formula & symmetry & system & functional & remark & net spin moment [μB per atom] \\
\hline
MnAgIn2Se3S & Cm & - & DFT-r2SCAN & - & 0.55 \\
Cs2MnSnTe4 & Fddd & (001) surface, 6.3 Å film & HISS & - & 0.62 \\
CoPtNi2 & P4mm & - & DFT-PBEsol & - & 0.84 \\
Fe$_5$PtPd$_4$(101) surface & P4/mmm, No. 123 & 10.6 Å film & DFT-r2SCAN & - & 1.80 \\
GdFe$_2$B$_2$(100) surface & I4/mmm, No. 139 & 5.4 Å film & HISS & - & 2.25 \\
Mn$_3$Ge(10-11) surface & P6$_3$/mmc, No. 194 & 15.0 Å film & DFT-HSE06 & - & 2.57 \\
GdNi2Al5 & C2/m & - & DFT-r2SCAN & - & 0.89 \\
MoZnInF$_6$(11-20) surface & P312, No. 149 & 8.2 Å film & DFT-r2SCAN & - & 0.33 \\
IrGa$_2$O$_6$ & - & slab cut parallel to the (010) plane, about 10 Å thick (on the ordered crystal's own axes), with Se for the outermost O & DFT (LDA) & - & 0.00 \\
Fe$_4$Rh$_5$Zn(110) surface & P4/mmm, No. 123 & 8.4 Å film & r2SCAN+rVV10 & - & 1.79 \\
CrPdAs(001) surface & Pnma, No. 62 & 7.5 Å film & DFT-HSE06 & - & 1.13 \\
EuHg$_3$ & - & slab cut parallel to the (0001) plane, about 8 Å thick, with Y for the outermost Eu & DFT-r2SCAN & - & 0.69 \\
FePt$_2$Ni$_2$(11-20) surface & R3m, No. 160 & 6.6 Å film & DFT-PBEsol & - & 1.02 \\
MoCo$_2$Pt(100) surface & I-4m2, No. 119 & 3.7 Å film & BLYP & - & 0.76 \\
RhCo$_4$ & I4/mmm, No. 139 & - & DFT-PBEsol & - & 1.41 \\
EuIrSn$_2$(010) surface & Cmcm, No. 63 & 5.5 Å film & DFT-HSE06 & - & 1.73 \\
MnNi3 & I4/mmm & (100) surface, 7.0 Å film & DFT-PBEsol & not the ground state; doubtful & 1.35 \\
Mg2Ru2Sn & - & (100) film, about 10 Å thick (on the ordered crystal's own axes), with Ag for the outermost Mg & DFT-HSE06 & doubtful: the cells may be in different spin or electronic states, so their differences needn't come from the stated change & 0.44 \\
LiRaFeF6 & P312 & (11-20) surface, 10.6 Å film & r2SCAN+rVV10 & - & 0.56 \\
Rh3Ni & Pm-3m & (111) surface, 10.7 Å film & v2-sregTM & - & 0.66 \\
FePt$_3$Ni$_3$(11-20) surface & R3m, No. 160 & 6.6 Å film & DFT-r2SCAN & - & 0.99 \\
Zn2Cr3O8 & C2/m & (100) surface, 9.5 Å film & PBEsol+SOC & - & 0.46 \\
Fe$_2$PtCo$_6$ & C2/m, No. 12 & - & DFT-r2SCAN & - & 1.90 \\
MgFe4Rh5 & P4/mmm & (110) surface, 6.3 Å film & DFT-PBEsol & - & 1.69 \\